DFT results

[DFT-r2SCAN] Mg5Zn12Ga2 [C2/m]: mean atomic volume = 16.8 Å^3/atom
[r²SCAN+rVV10] AgBi(IO3)4 [Cc, No. 9]: mean atomic volume = 15.4 Å^3/atom
[DFT-r2SCAN] MnIr2Ga4 [R-3m]: mean atomic volume = 15.1 Å^3/atom
[r²SCAN+U+rVV10] CuPdCl6 [C2/m, No. 12]: mean atomic volume = 21.7 Å^3/atom
[DFT-r2SCAN] CaSc2Zn6 [P6/mmm, No. 191]: mean atomic volume = 18.1 Å^3/atom
[DFT-r2SCAN] CaScPt2Ga [I-4m2]: mean atomic volume = 20.2 Å^3/atom
[DFT-r2SCAN] Sr5ZnGa4 [P4/mmm, No. 123]: mean atomic volume = 29.2 Å^3/atom
[DFT-r2SCAN] TiCo4Sn [F-43m, No. 216]: mean atomic volume = 13.1 Å^3/atom
[DFT-r2SCAN] TiAgZnIn [P4mm, No. 99]: mean atomic volume = 17.4 Å^3/atom
[r²SCAN+rVV10] CsErSnI6 [P312, No. 149]: mean atomic volume = 49.1 Å^3/atom
[DFT-r2SCAN] AgAu2Sn8 [C2/m, No. 12]: mean atomic volume = 25.0 Å^3/atom
[r²SCAN+U] CuMoF6 [P-1]: mean atomic volume = 12.9 Å^3/atom
[r²SCAN+rVV10] C12H6MnN2O4 [C2/c, No. 15]: mean atomic volume = 11.6 Å^3/atom
[DFT-r2SCAN] Fe2NbGe [Fm-3m, No. 225]: mean atomic volume = 13.2 Å^3/atom
[DFT-r2SCAN] ScPd2Si3 [C2/m, No. 12]: mean atomic volume = 16.3 Å^3/atom
[DFT-r2SCAN] HfZrTa2Ge2 [I4mm, No. 107]: mean atomic volume = 18.4 Å^3/atom
[DFT-r2SCAN] NbCu2 [P6/mmm, No. 191]: mean atomic volume = 13.5 Å^3/atom
[r²SCAN+rVV10] Al2BiSb [I-42d, No. 122]: mean atomic volume = 30.5 Å^3/atom
[r²SCAN+U+rVV10] CuNpCl6 [C2/m, No. 12]: mean atomic volume = 25.7 Å^3/atom
[DFT-r2SCAN] MgAg6Al2 [P42/mnm, No. 136]: mean atomic volume = 16.8 Å^3/atom
[r²SCAN+rVV10] La2SbTe [Pmmn, No. 59]: mean atomic volume = 34.3 Å^3/atom
[DFT-r2SCAN] YPt4ZnAl2 [R-3m]: mean atomic volume = 16.8 Å^3/atom
[r²SCAN+rVV10] In5Te6 [C2/m, No. 12]: mean atomic volume = 30.4 Å^3/atom
[DFT-r2SCAN] CaRhIr [Imma, No. 74]: mean atomic volume = 17.7 Å^3/atom
[DFT-r2SCAN] LiLaEuS3 [C2/m, No. 12]: mean atomic volume = 23.9 Å^3/atom
[DFT-r2SCAN] Sr6ZnIn3 [P21/m, No. 11]: mean atomic volume = 35.4 Å^3/atom
[r²SCAN+U] Ni5(PO4)2(P2O7)2 [P21/c]: mean atomic volume = 12.3 Å^3/atom
[r²SCAN+rVV10] K4NdAc3S8 [R-3m, No. 166]: mean atomic volume = 29.9 Å^3/atom
[r²SCAN+rVV10] Na2CdSnSe2S2 [C2, No. 5]: mean atomic volume = 24.3 Å^3/atom
[r²SCAN+U] Li3Ti2V2O8 [C2/m, No. 12]: mean atomic volume = 9.7 Å^3/atom
[DFT-r2SCAN] PdPtTeO6 [P-31c, No. 163]: mean atomic volume = 11.9 Å^3/atom
[DFT-r2SCAN] CaMg4Zn [Pmma, No. 51]: mean atomic volume = 24.0 Å^3/atom